Simulation summary

According to rev-vdW-DF2, nickel disilicide (I4/mmm, no. 139) (under -0.75% of biaxial strain in the (001) plane) has a density of electronic states g(E) within roughly 0.4 eV on either side of the Fermi level of 0.285 states/eV per atom.

According to HSE06, CrAu5 (Cmmm, no. 65) has a density of electronic states g(E) within roughly 0.4 eV on either side of the Fermi level of 0.244 states/eV per atom and a maximum local spin moment of 4.054 μ_B.

At the vdW-DF3-opt1 level, the point defect Hf_Sc (3-fold site) in Sc3P2Bi (P6_3/mmc, no. 194) (1 in 18) shows a density of electronic states g(E) within roughly 0.4 eV on either side of the Fermi level of 0.406 states/eV per atom.

According to r2SCAN, the neutral point defect Va_In in MgInAl (P4/nmm, no. 129) (54-atom cell) (remark: doubtful) has a density of electronic states g(E) within roughly 0.4 eV on either side of the Fermi level of 0.441 states/eV per atom.

At the r2SCAN+rVV10+SOC level, the neutral point defect Cu_Al (site 5 of 5) in Ag2Cu5Al5 (P3m1, no. 156) (48-atom cell) shows a density of electronic states g(E) within roughly 0.4 eV on either side of the Fermi level of 0.301 states/eV per atom.

According to HSE06, Sc4Ir2Pt (R-3m) has a density of electronic states g(E) within roughly 0.4 eV on either side of the Fermi level of 0.432 states/eV per atom.

According to r2SCAN, Ag substituting for Ni in L10 NiPt (P4/mmm) (6.25% Ag) has a density of electronic states g(E) within roughly 0.4 eV on either side of the Fermi level of 1.001 states/eV per atom, a DOS spin polarization near E_F of -59.33 %, a total spin magnetic moment of the cell of 19.89 μ_B and a maximum local spin moment of 1.027 μ_B.

At the HISS level, Ru2GeSn (P4/mmm, no. 123) shows a density of electronic states g(E) within roughly 0.4 eV on either side of the Fermi level of 0.148 states/eV per atom.

At the r2SCAN level, As substituting for Ti in Ti3Pt (Pm-3n) (1 in 24) shows a density of electronic states g(E) within roughly 0.4 eV on either side of the Fermi level of 1.076 states/eV per atom.

According to r2SCAN+SOC, the point defect Ni_Au in V4AuC3 (P6_3/mmc, no. 194) (12.5% Ni) has a density of electronic states g(E) within roughly 0.4 eV on either side of the Fermi level of 0.570 states/eV per atom.

According to TM, the point defect Pd_Au (site 1 of 2) in AuIn2 (P31m, no. 157) (1 in 9) has a density of electronic states g(E) within roughly 0.4 eV on either side of the Fermi level of 0.413 states/eV per atom.

At the PBEsol level, the neutral point defect Va_O in matlockite-type cerium oxychloride (24-atom cell) shows a density of electronic states g(E) within roughly 0.4 eV on either side of the Fermi level of 2.364 states/eV per atom, a DOS spin polarization near E_F of 84.60 %, a total spin magnetic moment of the cell of 8.001 μ_B and a maximum local spin moment of 0.947 μ_B.

According to r2SCAN, the neutral point defect O_i in Pd3In2S2 (R-3m, no. 166) (28-atom cell) has a density of electronic states g(E) within roughly 0.4 eV on either side of the Fermi level of 0.376 states/eV per atom.

According to r2SCAN, C substituting for Ge (next to 2 Ge, 2 Ta and 7 V) in Ta3V7Ge6 (P-62m) (1 in 12) has a density of electronic states g(E) within roughly 0.4 eV on either side of the Fermi level of 0.599 states/eV per atom.

According to WC, the point defect Sb_Te (site 3 of 3) in Ag2AlTe3 (Cc, no. 9) (1 in 18) (remark: doubtful: the cells may differ in a second way, such as a distortion that only some of them made, so their differences needn't come from the stated change) has a density of electronic states g(E) within roughly 0.4 eV on either side of the Fermi level of 0.299 states/eV per atom.

At the HSE06 level, the point defect Fe_Ti in dititanium carbide (I4_1/amd, no. 141) (1 in 16) shows a density of electronic states g(E) within roughly 0.4 eV on either side of the Fermi level of 0.358 states/eV per atom, a DOS spin polarization near E_F of 12.18 %, a total spin magnetic moment of the cell of 3.475 μ_B and a maximum local spin moment of 3.043 μ_B.